Computed values

r2SCAN meta-GGA predicts that P on O's site in monoclinic HfO2 [P21/c] (in its lowest form at each charge) (remark: not checked against measurements) has a transition level above valence band (+1/-1) of 2.67 eV, a pressure coefficient of the transition level's height above the valence band (+1/-1) of -7 meV/GPa and a pressure coefficient of the transition level's depth below the conduction band (+1/-1) of 12 meV/GPa.
r2SCAN meta-GGA predicts that a Cl dopant on an O site in monoclinic zirconium dioxide [P21/c, No. 14] (ground-state structure at each charge state q) (remark: one charge would lose its carrier to a band; not checked against measurements) has a transition level above valence band (0/-1) of 4.21 eV, a pressure coefficient of the transition level's height above the valence band (0/-1) of 16 meV/GPa and a pressure coefficient of the transition level's depth below the conduction band (0/-1) of -16 meV/GPa.
HSE06 hybrid DFT gives substitutional rhenium on the molybdenum sublattice of an unsupported 2H-MoS2 monolayer at 2% tensile biaxial strain (remark: depends on the cell's size; such values missed their lab check) a transition level above valence band (+1/0) of 1.17 eV, a transition level below conduction band (+1/0) of 0.58 eV and a transition level relative to the vacuum level (+1/0) of -5.11 eV.
r2SCAN with HSE06 band edges predicts that interstitial P in 4H-SiC [P63mc] (remark: a lower state may be missing; an unsure finite-size correction; the host's gap may be too narrow) has a transition level above valence band (+3/+1) of 1.09 eV and a transition level below conduction band (+3/+1) of 2.04 eV.
HSE06 hybrid DFT gives C on O's site next to a vacancy of O in alpha-Al2O3 [R-3c] (in its lowest form at each charge) (remark: its two charges lie on unlike sites or axes; not checked against measurements) a transition level above valence band (+1/0) of 4.00 eV, a pressure coefficient of the transition level's height above the valence band (+1/0) of 2 meV/GPa and a pressure coefficient of the transition level's depth below the conduction band (+1/0) of 49 meV/GPa.
DD-r2SCAN gives Nb on Si's site in beta-Si3N4 [P63/m] (net spin 2 μB at charge -1 and 1 μB at charge -2) a transition level above valence band (-1/-2) of 5.86 eV and a transition level below conduction band (-1/-2) of 1.09 eV.
DD-r2SCAN gives interstitial Ge in diamond cubic Si [Fd-3m] (net spin 1 μB at charge +1 and 0 μB at charge 0, in a metastable form at charge +1) (remark: one charge is never the lowest (negative U)) a transition level above valence band (+1/0) of 0.33 eV and a transition level below conduction band (+1/0) of 0.81 eV.
r2SCAN+rVV10 predicts that an adatom of K on free-standing monolayer 2H-WSe2 (remark: a shallow level, mostly set by the cell's size; depends on the cell's size; such values missed their lab check) has a transition level above valence band (+1/0) of 1.35 eV, a transition level below conduction band (+1/0) of 0.35 eV and a transition level relative to the vacuum level (+1/0) of -3.99 eV.